Relaxed structures from a DFT study of Sb on Zn's site in Zn4SeS3 (P-43m)

They can include metastable forms and reference structures, such as a clean host or a free molecule. Learned potentials proposed many of the starting structures, and made any amorphous part.

A periodic cell (S18SbSe6Zn23, charge +3), relaxed in DD-RSH-CAM:
48
Lattice="-5.4591 -5.4591 5.4591 -5.4591 5.4591 5.4591 -5.4591 0 -10.9182" pbc="T T T"
Zn -6.942 1.301 -6.782
S -8.191 2.74 -5.463
S -8.169 -2.721 -5.445
Se -10.907 0.021 -5.449
Se -5.453 0.002 -5.449
Sb -9.545 -4.093 -4.087
Zn -9.512 1.4 -4.055
Zn -6.759 -1.317 -3.926
S -10.904 -2.717 -2.715
S -8.18 0.034 -2.727
S -2.719 -0.009 -2.715
S -10.919 2.739 -2.734
S -5.457 2.728 -2.715
Zn -12.241 1.299 -1.488
Zn -4.049 -1.382 -1.381
Zn -6.832 1.408 -1.376
Zn -6.748 -3.931 -1.299
Zn -9.383 -1.315 -1.308
Zn -9.586 3.969 -1.303
S -8.192 -2.741 0.035
Se -10.901 0.009 0.001
Se -5.465 -0.014 -0.002
S -8.164 2.737 -0.001
Zn -12.213 -1.486 1.325
Zn -9.512 -4.064 1.44
Zn -6.853 -1.38 1.407
Zn -9.461 1.398 1.407
Zn -4.118 1.402 1.389
Zn -6.86 4.076 1.403
Zn -1.505 -1.485 1.483
S -5.448 -2.753 2.705
S -13.625 0.016 2.744
S -8.174 -0.005 2.734
S -2.751 0.003 2.725
S -10.87 2.724 2.723
S -5.479 2.741 2.738
Zn -6.959 -3.945 3.965
Zn -9.515 -1.381 4.039
Zn -4.177 -1.331 3.976
Zn -6.864 1.395 4.05
Zn -3.985 3.976 3.958
Se -10.929 -0.024 5.438
S -8.175 2.729 5.445
Se -5.528 5.402 5.397
S -8.222 -2.742 5.465
Zn -6.945 -1.33 6.738
Zn -9.534 1.397 6.801
S -8.199 0 8.167

A periodic cell (S18SbSe6Zn23, charge +2, net moment 1 μB), relaxed in DD-RSH-CAM:
48
Lattice="-5.4591 -5.4591 5.4591 -5.4591 5.4591 5.4591 -5.4591 0 -10.9182" pbc="T T T"
Zn -6.943 1.339 -6.791
S -8.101 -2.624 -5.581
Se -10.916 0.011 -5.453
Se -5.44 0.018 -5.466
S -8.208 2.738 -5.443
Zn -9.517 1.386 -4.055
Sb -9.478 -4.013 -4.014
Zn -6.784 -1.331 -3.996
S -8.19 0.005 -2.729
S -2.718 -0.013 -2.716
S -10.905 2.739 -2.745
S -5.442 2.701 -2.715
S -11.046 -2.622 -2.637
Zn -12.249 1.339 -1.478
Zn -4.06 -1.387 -1.387
Zn -6.848 1.393 -1.385
Zn -6.783 -4 -1.323
Zn -9.461 -1.328 -1.324
Zn -9.559 3.968 -1.309
S -8.197 -2.734 0.006
Se -10.922 0.024 0.023
Se -5.465 -0.008 0.002
S -8.168 2.71 0.023
Zn -9.494 -4.067 1.423
Zn -12.226 -1.49 1.355
Zn -6.873 -1.378 1.394
Zn -9.492 1.4 1.431
Zn -4.104 1.416 1.382
Zn -6.856 4.063 1.408
Zn -1.468 -1.451 1.458
S -5.471 -2.731 2.705
S -8.184 -0.004 2.742
S -2.744 0.025 2.706
S -10.908 2.73 2.731
S -5.468 2.738 2.747
S -13.551 -0.118 2.823
Zn -6.929 -3.978 3.995
Zn -9.524 -1.388 4.046
Zn -4.148 -1.325 3.967
Zn -6.865 1.398 4.059
Se -5.503 5.434 5.422
S -8.215 -2.731 5.457
Se -10.912 -0.02 5.466
S -8.18 2.737 5.452
Zn -6.955 -1.323 6.776
Zn -9.537 1.419 6.826
S -8.215 0.026 8.182
Zn -9.465 -1.449 9.459

A periodic cell (S18SbSe6Zn23, net moment 1 μB), relaxed in DD-RSH-CAM:
48
Lattice="-5.4591 -5.4591 5.4591 -5.4591 5.4591 5.4591 -5.4591 0 -10.9182" pbc="T T T"
Zn -6.951 1.339 -6.842
S -8.034 -2.525 -5.729
Se -5.422 0.025 -5.496
S -8.236 2.706 -5.472
Se -10.862 -5.406 -5.409
Zn -6.815 -1.351 -4.065
Zn -9.529 1.381 -4.074
Sb -9.107 -3.668 -3.661
S -10.922 2.708 -2.778
S -5.466 -2.725 -2.724
S -8.2 0 -2.74
S -2.71 -0.031 -2.731
S -5.419 2.656 -2.742
S -11.177 -2.542 -2.588
Zn -12.291 1.345 -1.487
Zn -6.835 -4.073 -1.375
Zn -9.532 -1.352 -1.362
Zn -4.053 -1.402 -1.399
Zn -6.864 1.388 -1.405
Zn -9.566 3.923 -1.336
S -8.199 -2.731 -0.015
Se -10.949 0.028 0.039
Se -5.469 -0.014 -0.013
S -8.183 2.662 0.049
Zn -12.261 -1.532 1.344
Zn -9.465 -4.093 1.393
Zn -6.884 -1.394 1.381
Zn -4.083 1.421 1.358
Zn -6.849 4.041 1.393
Zn -9.527 1.382 1.451
S -2.745 0.015 2.646
S -5.512 -2.74 2.702
S -8.193 -0.018 2.743
S -5.462 2.714 2.728
S -13.467 -0.31 2.912
Zn -4.135 -1.338 3.928
Zn -9.546 -1.411 4.039
Zn -6.834 -4.111 4.078
Zn -6.864 1.396 4.057
Zn -4.115 4.076 4.077
S -8.212 -2.748 5.407
Se -5.472 -0.018 5.447
Se -10.897 -0.014 5.477
S -8.188 2.726 5.452
Zn -6.989 -1.344 6.784
Zn -6.833 4.079 6.804
Zn -9.538 1.429 6.852
S -8.256 0.014 8.182

A periodic cell (S18SbSe6Zn23, charge -1), relaxed in DD-RSH-CAM with forces of up to 0.19 eV/Å left:
48
Lattice="-5.4591 -5.4591 5.4591 -5.4591 5.4591 5.4591 -5.4591 0 -10.9182" pbc="T T T"
Zn -6.918 1.364 -6.883
S -8.01 -2.533 -5.638
Se -5.401 0.04 -5.531
S -8.25 2.686 -5.51
Zn -9.526 1.394 -4.065
Zn -6.777 -1.331 -4.049
Sb -9.064 -3.791 -3.56
S -2.707 -0.028 -2.766
S -10.962 2.673 -2.767
S -5.376 -2.657 -2.734
S -8.175 0.03 -2.738
S -5.394 2.643 -2.743
S -11.148 -2.477 -2.554
Zn -7.054 -3.841 -1.593
Zn -3.988 -1.388 -1.381
Zn -9.481 -1.344 -1.35
Zn -12.336 1.333 -1.449
Zn -6.848 1.412 -1.4
Zn -9.574 3.879 -1.353
Se -5.457 -0.025 -0.017
S -8.187 -2.652 0.092
Se -10.95 0.026 0.052
S -8.191 2.633 0.061
Zn -12.264 -1.578 1.315
Zn -4.059 1.395 1.349
Zn -6.837 4.072 1.331
Zn -9.458 -4.094 1.383
Zn -6.837 -1.363 1.459
Zn -9.521 1.365 1.471
S -5.473 -2.736 2.744
S -2.734 -0.002 2.659
S -5.474 2.695 2.663
S -8.195 -0.014 2.782
S -13.373 -0.484 2.985
Zn -4.083 -1.363 3.991
Zn -4.157 4.047 4.04
Zn -6.863 -4.108 4.059
Zn -9.603 -1.371 4.078
Zn -6.858 1.421 4.051
S -8.222 -2.725 5.413
Se -5.466 -0.006 5.441
Se -11.004 0.097 5.389
Se -5.513 5.414 5.404
S -8.206 2.684 5.47
Zn -6.967 -1.342 6.796
Zn -9.593 1.379 6.835
Zn -6.848 4.049 6.789
S -8.277 0.004 8.176

A periodic cell (S18SbSe6Zn23, charge -2, net moment 1 μB), relaxed in DD-RSH-CAM:
48
Lattice="-5.4591 -5.4591 5.4591 -5.4591 5.4591 5.4591 -5.4591 0 -10.9182" pbc="T T T"
Zn -6.801 1.444 -7.012
Se -5.419 0.021 -5.572
S -8.251 2.657 -5.605
S -8.238 -2.613 -5.495
Zn -6.875 -1.342 -4.139
Zn -9.531 1.419 -4.083
Sb -8.807 -4.508 -3.198
S -10.986 -2.548 -2.764
S -2.641 -0.002 -2.789
S -5.288 2.546 -2.786
S -11.045 2.642 -2.786
S -5.383 -2.537 -2.749
S -8.198 0.042 -2.745
Zn -6.998 -3.717 -1.522
Zn -9.601 -1.308 -1.399
Zn -3.988 -1.292 -1.404
Zn -12.484 1.434 -1.365
Zn -6.879 1.458 -1.431
Zn -9.658 3.749 -1.312
Se -5.457 0.052 -0.016
S -8.217 -2.517 0.094
Se -11.04 0.041 0.055
S -8.239 2.532 0.168
Zn -12.231 -1.709 1.245
Zn -9.38 -4.139 1.28
Zn -1.356 -1.328 1.303
Zn -6.856 4.055 1.285
Zn -4.039 1.446 1.356
Zn -6.855 -1.269 1.466
Zn -9.626 1.323 1.554
S -2.717 0.037 2.643
S -5.463 -2.65 2.709
S -5.472 2.75 2.663
S -8.22 0.016 2.843
S -13.156 -1.062 3.209
Zn -6.85 -4.017 4.03
Zn -4.029 -1.327 4.021
Zn -9.634 -1.393 4.063
Zn -6.871 1.488 4.055
Se -11.039 0.131 5.345
Se -5.48 -5.358 5.409
S -8.214 -2.665 5.422
Se -5.485 0.049 5.405
S -8.218 2.768 5.457
Zn -6.913 -1.304 6.836
Zn -9.615 1.428 6.801
S -8.296 0.056 8.147
Zn -9.621 -1.331 9.505

A periodic cell (S18SbSe6Zn23, charge -3), relaxed in DD-RSH-CAM:
48
Lattice="-5.4591 -5.4591 5.4591 -5.4591 5.4591 5.4591 -5.4591 0 -10.9182" pbc="T T T"
Zn -9.505 -1.322 -6.87
Zn -6.82 1.513 -6.95
S -8.263 -2.636 -5.477
Se -5.509 0.071 -5.474
S -8.242 2.736 -5.548
Zn -6.905 -1.38 -4.111
Zn -12.329 -1.311 -4.017
Zn -9.506 1.484 -4.034
S -11.143 2.691 -2.865
S -10.937 -2.636 -2.798
S -2.656 0.019 -2.791
S -5.432 -2.601 -2.737
S -8.177 0.065 -2.742
S -7.821 3.956 -1.989
Zn -10.01 4.429 -1.885
Zn -6.997 -3.925 -1.559
Zn -9.552 -1.365 -1.471
Zn -4.038 -1.294 -1.456
Zn -6.921 1.611 -1.454
Zn -12.418 1.454 -1.311
Se -5.444 0.089 -0.068
S -8.144 -2.582 -0.01
Se -10.91 0.021 -0.02
S -8.11 2.438 0.387
Zn -1.461 -1.316 1.219
Zn -9.358 -4.091 1.263
Zn -12.353 -1.433 1.32
Zn -6.84 -1.261 1.382
Zn -4.053 1.428 1.387
Zn -6.834 4.01 1.371
Zn -9.602 1.287 1.586
Sb -14.04 0.595 2.08
S -10.7 -2.835 2.612
S -5.464 -2.639 2.691
S -2.715 0.042 2.686
S -5.402 2.753 2.756
S -8.187 -0.065 2.862
Zn -6.873 -3.99 4.021
Zn -6.857 1.45 4.035
Zn -9.596 -1.452 4.087
Se -5.516 -5.312 5.432
Se -11.012 0.063 5.382
S -8.264 2.742 5.386
S -8.188 -2.675 5.485
Se -5.471 0.067 5.452
Zn -9.598 1.415 6.808
S -8.263 0.076 8.186
Zn -9.6 -1.278 9.575

A periodic cell (S18SbSe6Zn23, charge +1), relaxed in HSE06:
48
Lattice="-5.4591 -5.4591 5.4591 -5.4591 5.4591 5.4591 -5.4591 0 -10.9182" pbc="T T T"
Zn -6.842 -1.381 -9.466
Zn -6.941 1.351 -6.8
S -8.063 -2.542 -5.719
Se -5.405 0.021 -5.484
Se -10.824 -5.354 -5.369
S -8.211 2.713 -5.427
Zn -6.801 -1.341 -4.078
Zn -9.521 1.362 -4.061
Sb -9.301 -3.846 -3.842
S -10.88 2.72 -2.753
S -5.48 -2.723 -2.721
S -8.2 -0.031 -2.734
S -2.676 -0.012 -2.693
S -5.407 2.648 -2.724
S -11.184 -2.555 -2.604
Zn -12.26 1.368 -1.481
Zn -14.919 -1.382 -1.38
Zn -4.063 -1.384 -1.39
Zn -6.86 1.371 -1.394
Zn -9.554 -1.346 -1.346
Zn -9.525 3.926 -1.302
S -8.204 -2.743 -0.04
Se -10.945 0.033 0.047
Se -5.461 -0.001 0.013
S -8.157 2.671 0.069
Zn -9.444 -4.093 1.415
Zn -12.221 -1.533 1.377
Zn -6.903 -1.385 1.365
Zn -4.095 1.449 1.387
Zn -6.829 4.058 1.417
Zn -9.517 1.395 1.459
S -5.496 -2.711 2.692
S -8.186 -0.004 2.748
S -2.74 0.049 2.679
S -5.436 2.767 2.782
S -13.475 -0.289 2.895
Zn -4.14 -1.31 3.928
Zn -9.533 -1.404 4.035
Zn -6.853 -4.003 4.064
Zn -12.265 1.365 4.106
Zn -6.861 1.418 4.062
S -8.214 -2.723 5.441
Se -5.475 -0.001 5.449
Se -10.871 -0.01 5.489
S -8.149 2.78 5.467
Zn -6.99 -1.308 6.791
Zn -9.519 1.468 6.837
S -8.235 0.059 8.187

A periodic cell (S18SbSe6Zn23, charge +1), relaxed in DD-RSH-CAM:
48
Lattice="-5.4591 -5.4591 5.4591 -5.4591 5.4591 5.4591 -5.4591 0 -10.9182" pbc="T T T"
Zn -6.84 -1.379 -9.474
Zn -6.945 1.351 -6.796
S -8.081 -2.554 -5.725
Se -5.409 0.023 -5.482
S -8.216 2.72 -5.425
Se -10.791 -5.32 -5.334
Zn -6.81 -1.35 -4.084
Zn -9.514 1.364 -4.054
Sb -9.27 -3.82 -3.812
S -10.881 2.727 -2.759
S -5.489 -2.725 -2.724
S -8.198 -0.038 -2.733
S -2.672 -0.018 -2.688
S -5.4 2.644 -2.718
S -11.187 -2.568 -2.621
Zn -12.254 1.366 -1.482
Zn -14.927 -1.379 -1.377
Zn -9.558 -1.354 -1.355
Zn -4.07 -1.388 -1.394
Zn -6.861 1.371 -1.397
Zn -9.531 3.922 -1.292
S -8.205 -2.745 -0.046
Se -10.943 0.033 0.044
Se -5.46 0 0.012
S -8.152 2.665 0.074
Zn -9.441 -4.095 1.412
Zn -12.211 -1.536 1.373
Zn -6.904 -1.384 1.361
Zn -4.099 1.451 1.386
Zn -6.827 4.058 1.412
Zn -9.518 1.393 1.463
S -5.502 -2.715 2.689
S -2.737 0.053 2.671
S -8.181 -0.004 2.752
S -5.439 2.769 2.787
S -13.491 -0.3 2.881
Zn -4.144 -1.305 3.922
Zn -9.534 -1.399 4.039
Zn -6.851 -4.011 4.067
Zn -12.277 1.361 4.095
Zn -6.855 1.411 4.068
S -8.213 -2.727 5.438
Se -10.876 -0.005 5.485
Se -5.466 -0.002 5.458
S -8.146 2.784 5.461
Zn -6.996 -1.302 6.788
Zn -9.52 1.469 6.834
S -8.243 0.063 8.191

A periodic cell (S18SbSe6Zn23, charge -2, atomic moments summing to 0.5 μB), relaxed in r2SCAN with forces of up to 0.28 eV/Å left:
48
Lattice="-5.4591 -5.4591 5.4591 -5.4591 5.4591 5.4591 -5.4591 0 -10.9182" pbc="T T T"
Zn -6.823 1.445 -6.99
S -8.187 -2.56 -5.554
Se -5.414 0.017 -5.572
S -8.252 2.672 -5.581
Zn -6.86 -1.331 -4.133
Zn -9.544 1.419 -4.091
Sb -8.783 -4.481 -3.201
S -8.207 0.048 -2.754
S -2.661 0.01 -2.8
S -5.289 2.541 -2.769
S -11.032 2.664 -2.792
S -11.043 -2.514 -2.723
S -5.38 -2.546 -2.746
S -7.732 4.353 -2.283
Zn -7.004 -3.728 -1.534
Zn -9.6 -1.303 -1.397
Zn -3.981 -1.301 -1.414
Zn -12.454 1.44 -1.376
Zn -6.874 1.434 -1.417
Zn -9.657 3.739 -1.306
Se -5.442 0.03 -0.006
S -8.21 -2.519 0.089
Se -11.037 0.028 0.059
S -8.229 2.533 0.174
Zn -9.39 -4.119 1.282
Zn -12.222 -1.718 1.252
Zn -1.377 -1.335 1.303
Zn -6.855 4.055 1.306
Zn -4.04 1.445 1.36
Zn -6.863 -1.272 1.469
Zn -9.627 1.329 1.542
S -2.715 0.047 2.642
S -5.472 -2.648 2.714
S -5.466 2.743 2.671
S -8.231 0.021 2.829
Zn -6.843 -4.039 4.028
Zn -4.039 -1.304 4.005
Zn -6.878 1.484 4.042
Zn -9.613 -1.404 4.068
Se -5.487 -5.396 5.409
S -8.202 -2.685 5.425
Se -11.02 0.117 5.362
Se -5.498 0.053 5.401
S -8.218 2.761 5.444
Zn -6.933 -1.29 6.833
Zn -9.609 1.44 6.806
S -8.294 0.069 8.158
Zn -9.612 -1.337 9.504
